At the PBE0 level, RbKMgH4 (space group I4mm) (at 5 GPa) shows a calculated direct band gap of 5.609 eV.
At the r2SCAN level, K2AsBr5 (space group C2) (at the lattice parameters of K2SbBr5) shows a ⟨ε∞⟩ of 2.794 and a zero-frequency electronic refractive index (directional average) of 1.671.